Calculated properties

Compound & Symmetry & Case & Theory & Remark & Substitution energy [eV] \\
\hline
CuPt-ordered InAlP2 & R3m & S substituting for P (next to 3 Al and 1 In), 1 in 14 & r2SCAN & doubtful: it includes the strain energy of another functional's geometry & 0.60 \\
Sb$_{2}$S$_{3}$ & R$\bar{3}$m & point defect Cl$_{\mathrm{S}}$ (6-fold site), 1-in-21 doping, with -0.5% equibiaxial strain parallel to (0001) & MACE-MPA-0+D3(BJ) (machine-learned potential) & - & -0.34 \\
hexagonal CdTe & - & point defect Cl$_{\mathrm{Te}}$, 1/18 substitution & PBE & doubtful & 0.19 \\
rock-salt InP & - & point defect Si$_{\mathrm{P}}$, 1/16 substitution & PBE & doubtful: it includes the strain energy of another functional's geometry & 0.98 \\
ordered Ga$_{0.5}$Al$_{0.5}$N & P3m1 & point defect Si$_{\mathrm{Al}}$ (site 2 of 3), 1/12 substitution & vdW-DF-C09 & doubtful: it includes the strain energy of another functional's geometry & 2.60 \\
CsCl-type RbI & - & point defect Te$_{\mathrm{I}}$, 1/16 substitution & PBE & - & 2.56 \\
NbW3S8 & P-6m2 & Sb substituting for S (site 3 of 4), 1 in 24 & r2SCAN & doubtful: it includes the strain energy of another functional's geometry & 2.89 \\
ordered CaW$_{0.5}$Mo$_{0.5}$O$_{4}$ & C2 & point defect Zn$_{\mathrm{Ca}}$ (site 1 of 2), 1/4 substitution & PBE & - & 5.43 \\